R-3m TlBiTe2(01-12) on Pnma MgB4(001), fit 3 was studied in r2SCAN+rVV10 with HSE06 band edges, where its ΔE_v (TlBiTe2 relative to MgB4) equals -0.754 eV and its ΔE_c (TlBiTe2 relative to MgB4) equals -1.23 eV. Within r2SCAN+rVV10 with HSE06 band edges, Pm-3m KTaO3(110) on F-43m GaAs(110) is found to have a ΔE_v (KTaO3 relative to GaAs) of -3.69 eV and a ΔE_c (KTaO3 relative to GaAs) of -1.57 eV. the I-42d AgAlSe2(110)/Fm-3m CaF2(111) heterointerface was studied in r2SCAN+rVV10 with HSE06 band edges, where its ΔE_v (AgAlSe2 relative to CaF2) equals 4.48 eV and its ΔE_c (AgAlSe2 relative to CaF2) equals -2.71 eV. Within r2SCAN+rVV10 with HSE06 band edges, the P2/c Lu2WO6(001)/Ama2 Sr2GeSe4(100) heterointerface, lattice match 2 is found to have a ΔE_v (Lu2WO6 relative to Sr2GeSe4) of -2.84 eV and a ΔE_c (Lu2WO6 relative to Sr2GeSe4) of -0.727 eV. the P-3m1 Li2CeN2(0001)/R-3m GeSb2Te4(0001) heterointerface was studied in r2SCAN+rVV10 with HSE06 band edges, where its ΔE_v (Li2CeN2 relative to GeSb2Te4) equals -0.223 eV and its ΔE_c (Li2CeN2 relative to GeSb2Te4) equals 2.23 eV. Within r2SCAN+rVV10 with HSE06 band edges, the Pnma SrCaGe(100)/P-3m1 CaI2(0001) heterointerface is found to have a ΔE_v (SrCaGe relative to CaI2) of 3.71 eV and a ΔE_c (SrCaGe relative to CaI2) of 0.284 eV. Within r2SCAN+rVV10 with HSE06 band edges, the P-3m1 ZrS2(0001)/I4/mmm OsAl2(101) heterointerface, lattice match 3 is found to have a ΔE_v (ZrS2 relative to OsAl2) of -1.01 eV and a ΔE_c (ZrS2 relative to OsAl2) of -0.369 eV. Within r2SCAN+rVV10 with HSE06 band edges, Pnnm InS(010) on R-3m RbTmO2(10-14), fit 3 (remark: 4f levels left out) is found to have a ΔE_v (InS relative to RbTmO2) of 1.23 eV and a ΔE_c (InS relative to RbTmO2) of -1.99 eV. the Fm-3m CaO(100)/R-3c Ba3W2O9(11-20) heterointerface was studied in r2SCAN+rVV10 with HSE06 band edges, where its ΔE_v (CaO relative to Ba3W2O9) equals 0.985 eV and its ΔE_c (CaO relative to Ba3W2O9) equals 1.37 eV. the Pnma Sb2Se3(101)/P2_1/c ZnAs2(100) heterointerface was studied in r2SCAN+rVV10 with HSE06 band edges, where its ΔE_v (Sb2Se3 relative to ZnAs2) equals -0.899 eV and its ΔE_c (Sb2Se3 relative to ZnAs2) equals -0.438 eV. Within r2SCAN+rVV10 with HSE06 band edges, the I-4 ZnIn2Se4(100)/Fd-3m Ge(100) heterointerface is found to have a ΔE_v (ZnIn2Se4 relative to Ge) of -1.39 eV and a ΔE_c (ZnIn2Se4 relative to Ge) of -0.249 eV. the Fd-3m Ca2Ta2O7(110)/Fm-3m PbS(110) heterointerface was studied in r2SCAN+rVV10 with HSE06 band edges, where its ΔE_v (Ca2Ta2O7 relative to PbS) equals -2.72 eV and its ΔE_c (Ca2Ta2O7 relative to PbS) equals 0.547 eV. Within r2SCAN+rVV10 with HSE06 band edges, the I4_1/amd ThCl4(001)/F-43m YNiSb(100) heterointerface is found to have a ΔE_v (ThCl4 relative to YNiSb) of -4.36 eV and a ΔE_c (ThCl4 relative to YNiSb) of 0.321 eV. the Fm-3m PbSe(100)/R-3m Ca2AsI(10-14) heterointerface, lattice match 2 was studied in r2SCAN+rVV10 with HSE06 band edges, where its ΔE_v (PbSe relative to Ca2AsI) equals 0.338 eV and its ΔE_c (PbSe relative to Ca2AsI) equals -1.46 eV. Within r2SCAN+rVV10 with HSE06 band edges, Fm-3m BaS(100) on P-4m2 AlInAs2(100) [zincblende (110)] is found to have a ΔE_v (BaS relative to AlInAs2) of -1.36 eV and a ΔE_c (BaS relative to AlInAs2) of 0.311 eV. the R-3m KBiS2(10-11)/P4_2/mnm SnO2(100) heterointerface was studied in r2SCAN+rVV10 with HSE06 band edges, where its ΔE_v (KBiS2 relative to SnO2) equals 2.45 eV and its ΔE_c (KBiS2 relative to SnO2) equals 1.29 eV. Within r2SCAN+rVV10 with HSE06 band edges, the Fm-3m Na2O(111)/P4mm BaTiO3(100) heterointerface is found to have a ΔE_v (Na2O relative to BaTiO3) of -0.217 eV and a ΔE_c (Na2O relative to BaTiO3) of 0.0904 eV. the P6_3mc GaN(11-20)/Pbca HfO2(011) heterointerface was studied in r2SCAN+rVV10 with HSE06 band edges, where its ΔE_v (GaN relative to HfO2) equals 1.68 eV and its ΔE_c (GaN relative to HfO2) equals -1.13 eV. In experiments on the interface of GaN with HfO2, the valence band offset is 0.3 eV (in size). In experiments on the interface of HfO2 with GaN, the conduction band offset is 0.5 eV (in size). the F-43m CuI(110)/P6_3/mmc WSe2(0001) heterointerface was studied in r2SCAN+rVV10 with HSE06 band edges, where its ΔE_v (CuI relative to WSe2) equals -0.396 eV and its ΔE_c (CuI relative to WSe2) equals 0.744 eV. the P-4m2 AlInAs2(100) [zincblende (110)]/I4/mmm Bi2O2Te(103) heterointerface was studied in r2SCAN+rVV10 with HSE06 band edges, where its ΔE_v (AlInAs2 relative to Bi2O2Te) equals -0.0346 eV and its ΔE_c (AlInAs2 relative to Bi2O2Te) equals 1.16 eV. Within r2SCAN+rVV10 with HSE06 band edges, P21/c Ba2TiO4(10-1) on F-43m NbRuSb(110) is found to have a ΔE_v (Ba2TiO4 relative to NbRuSb) of -3.64 eV and a ΔE_c (Ba2TiO4 relative to NbRuSb) of 1.13 eV. Within r2SCAN+rVV10 with HSE06 band edges, the I-42d ZnGeP2(110)/I-42d CuGaS2(110) heterointerface is found to have a ΔE_v (ZnGeP2 relative to CuGaS2) of 0.375 eV and a ΔE_c (ZnGeP2 relative to CuGaS2) of 0.0590 eV. Within r2SCAN+rVV10 with HSE06 band edges, the Pnnm OsSb2(010)/R-3m CuInO2(01-12) heterointerface is found to have a ΔE_v (OsSb2 relative to CuInO2) of 0.525 eV and a ΔE_c (OsSb2 relative to CuInO2) of -0.277 eV. the Pmn2_1 Cu2ZnSiS4(010)/R-3m Bi2Se3(0001) heterointerface was studied in r2SCAN+rVV10 with HSE06 band edges, where its ΔE_v (Cu2ZnSiS4 relative to Bi2Se3) equals 0.0382 eV and its ΔE_c (Cu2ZnSiS4 relative to Bi2Se3) equals 2.52 eV. Within r2SCAN+rVV10 with HSE06 band edges, F-43m ZnTe(110) on Fd-3m Y2Ti2O7(110) is found to have a ΔE_v (ZnTe relative to Y2Ti2O7) of 3.12 eV and a ΔE_c (ZnTe relative to Y2Ti2O7) of 0.656 eV. Within r2SCAN+rVV10 with HSE06 band edges, the F-43m BAs(111)B/P6_3mc InN(10-10) heterointerface is found to have a ΔE_v (BAs relative to InN) of 1.33 eV and a ΔE_c (BAs relative to InN) of 2.40 eV. Within r2SCAN+rVV10 with HSE06 band edges, the P2_1/m HfSe3(001)/R-3c Ga2O3(01-12) heterointerface, lattice match 2 is found to have a ΔE_v (HfSe3 relative to Ga2O3) of 1.92 eV and a ΔE_c (HfSe3 relative to Ga2O3) of -1.89 eV. the I4/mmm Cs2HgO2(101)/R-3m La2GeI2(0001) heterointerface was studied in r2SCAN+rVV10 with HSE06 band edges, where its ΔE_v (Cs2HgO2 relative to La2GeI2) equals -0.319 eV and its ΔE_c (Cs2HgO2 relative to La2GeI2) equals 2.45 eV. Within r2SCAN+rVV10 with HSE06 band edges, the R3m Sb2TeSe2(0001)/I4/mmm K2HgO2(110) heterointerface is found to have a ΔE_v (Sb2TeSe2 relative to K2HgO2) of 0.443 eV and a ΔE_c (Sb2TeSe2 relative to K2HgO2) of -2.34 eV. Within r2SCAN+rVV10 with HSE06 band edges, the Pnma BaCu2S2(001)/R-3c Al2O3(0001) heterointerface is found to have a ΔE_v (BaCu2S2 relative to Al2O3) of 3.69 eV and a ΔE_c (BaCu2S2 relative to Al2O3) of -2.48 eV. Within r2SCAN+rVV10 with HSE06 band edges, the Pnma Sb2Se3(101)/I-42d CuInS2(110) heterointerface, lattice match 2 is found to have a ΔE_v (Sb2Se3 relative to CuInS2) of -0.510 eV and a ΔE_c (Sb2Se3 relative to CuInS2) of -0.357 eV. the Pnma LaLuO3(100)/Fm-3m Na2S(110) heterointerface was studied in r2SCAN+rVV10 with HSE06 band edges, where its ΔE_v (LaLuO3 relative to Na2S) equals -0.619 eV and its ΔE_c (LaLuO3 relative to Na2S) equals 2.35 eV.